DFT results

the study of adsorption in HSE06 (starting from r2SCAN's structures) gives the (010) surface of Al1 Ca1 Nd1 O4 (space group #65) an adsorption energy E_ads of OH calculated with the HSE06 hybrid functional of 1.53 eV.

the study of adsorption in HSE06 (starting from r2SCAN's structures) gives the (0001) surface of nickel tellurite (space group #148) (slab: large) an adsorption energy E_ads of OH calculated with the HSE06 hybrid functional of 2.16 eV.

the study of adsorption in HSE06 (starting from r2SCAN's structures) gives the (100) surface of Mg2RhTiTaO8 (space group C2) (slab: large) (remark: at this coverage) an adsorption energy E_ads of OH calculated with the HSE06 hybrid functional of 1.65 eV.

the study of adsorption in HSE06 (starting from r2SCAN's structures) gives the (40-1) surface of Cu3Mg5CoO9 (space group P-1) an adsorption energy E_ads of OH calculated with the HSE06 hybrid functional of 1.21 eV.

the study of adsorption in HSE06 (starting from r2SCAN's structures) gives the (010) surface of wolframite-type ScTaO4 (space group P2/c) (slab: large) an adsorption energy E_ads of OH calculated with the HSE06 hybrid functional of 2.09 eV.

the study of adsorption in HSE06 (starting from r2SCAN's structures) predicts that the (10-14) surface of magnesium hafnate (space group #148) (slab: large) has an adsorption energy E_ads of OH calculated with the HSE06 hybrid functional of 1.66 eV.

the study of adsorption in HSE06 (starting from r2SCAN's structures) gives the (111) surface of La3YO6 (space group Ia-3) an adsorption energy E_ads of OH calculated with the HSE06 hybrid functional of 1.00 eV.

the study of adsorption in HSE06 (starting from r2SCAN's structures) gives the (001) surface of orthorhombic perovskite strontium hafnate (space group #62) (slab: large) an adsorption energy E_ads of OH calculated with the HSE06 hybrid functional of 1.04 eV.

the study of adsorption in HSE06 (starting from r2SCAN's structures) predicts that the (001) surface of KNb3O8 (space group P21/m) (slab: large) has an adsorption energy E_ads of OH calculated with the HSE06 hybrid functional of 2.43 eV.

the study of adsorption in HSE06 (starting from r2SCAN's structures) gives the (001) surface of Cs1 Nb3 O8 (space group #59) an adsorption energy E_ads of OH calculated with the HSE06 hybrid functional of 2.51 eV.